We ran PBEsol on RhAg2F8 [No. 12] and found that its magnetization M is 0.14 μB/atom.
We ran BLYP on Fe4RuCo4Ni [No. 6] (remark: doubtful) and found that its magnetization M is 1.86 μB/atom.
We ran r²SCAN on CoPt3Ni2 [C2/m] and found that its magnetization M is 0.79 μB/atom.
We ran r²SCAN on Mn6Ge2P [No. 189] and found that its magnetization M is 1.98 μB/atom.
We ran PBEsol on the (110) face of VMn2As [No. 225] (d_slab = 4.0 Å) (remark: doubtful) and found that its magnetization M is 0.52 μB/atom.
We ran PBEsol on UWB4 [No. 65] (remark: doubtful) and found that its magnetization M is 0.11 μB/atom.
We ran r²SCAN on the (100) face of CaFeO3 [No. 62] (d_slab = 7.9 Å) and found that its magnetization M is 0.80 μB/atom.
We ran r²SCAN on the (110) face of FeCo5 [No. 123] (d_slab = 3.5 Å) and found that its magnetization M is 2.08 μB/atom.
When the (110) face of Co4NiIn5 [No. 123] (d_slab = 8.7 Å) is calculated with PBEsol (remark: doubtful), the magnetization M is 0.07 μB/atom.
When a slab cut parallel to the (10-10) plane of YNb2B6 (~14 Å thick ({11-20} of the parent hexagonal lattice), outermost Nb replaced by Cr) is calculated with HSE06, the magnetization M is 0.22 μB/atom.
We ran HSE06 on Fe9Se2S6 [No. 139] (remark: doubtful) and found that its magnetization M is 1.43 μB/atom.
We ran PBEsol on the (11-20) face of RuNi [No. 156] (d_slab = 5.3 Å) and found that its magnetization M is 0.22 μB/atom.
We ran PBEsol on the (110) face of TmHg [No. 221] (d_slab = 5.2 Å) and found that its magnetization M is 0.60 μB/atom.
When NdP5 [P21/m] is calculated with N12, the magnetization M is 0.53 μB/atom.
We ran r²SCAN+SOC on MnFePd4Al8 [No. 10] and found that its magnetization M is 0.29 μB/atom.
When the (11-20) surface of UPt [R-3m] (7.1 Å film) is calculated with HSE06, the magnetization M is 1.20 μB/atom.
When the (100) face of YFe4As2 [No. 136] (d_slab = 10.7 Å) is calculated with HISS, the magnetization M is 1.54 μB/atom.
When the (110) face of Co5Pd [No. 123] (d_slab = 7.2 Å) is calculated with r²SCAN, the magnetization M is 1.64 μB/atom.
We ran HSE06 on the (001) face of CuMoO4-III [No. 2] (d_slab = 11.6 Å) (remark: not the ground state; doubtful: two programs disagree under PBEsol) and found that its magnetization M is 0.17 μB/atom.
When the (100) face of NdNi2P2 [No. 139] (d_slab = 3.9 Å) is calculated with MS-PBEl, the magnetization M is 0.67 μB/atom.
We ran BEEF-vdW on Mn2VGeN [No. 140] and found that its magnetization M is 0.68 μB/atom.
We ran PBEsol on MnGe2 [No. 69] and found that its magnetization M is 0.33 μB/atom.
We ran r²SCAN on Fe4Ir4Mn4AlGa3 [No. 215] and found that its magnetization M is 1.75 μB/atom.
We ran PBEsol on Mn2Co4SnPb [No. 123] and found that its magnetization M is 1.26 μB/atom.
When the (101) surface of Ni5Cu [P4/mmm] (7.2 Å film) is calculated with r²SCAN, the magnetization M is 0.59 μB/atom.
We ran PBEsol+SOC on the (010) face of FeBi2F8 [No. 12] (d_slab = 3.7 Å) and found that its magnetization M is 0.36 μB/atom.
We ran HISS on a 2D form of Hf2VS6 [No. 148] (N = 2 layers) and found that its magnetization M is 0.11 μB/atom.
We ran rVV10 on a 2D form of WMoVSe6 [No. 8] (N = 2 layers) and found that its magnetization M is 0.10 μB/atom.
We ran PBEsol on the (100) face of CrIr2Rh [No. 119] (d_slab = 5.6 Å) and found that its magnetization M is 0.51 μB/atom.
We ran PBEsol on the (10-10) face of Mn5Co [No. 189] (d_slab = 3.7 Å) (remark: doubtful) and found that its magnetization M is 1.07 μB/atom.
We ran LDA on V2CoRu [P4/mmm] and found that its magnetization M is 0.58 μB/atom.
We ran LDA on rock-salt NpS and found that its magnetization M is 1.83 μB/atom.